Computed values

Task: estimate the DFT-PBE result for ordered Sn0.5Ge1.5SiN4 (Pm) (under biaxial strain of +1% in the (010) plane).
Answer: V/N 13 Å3/atom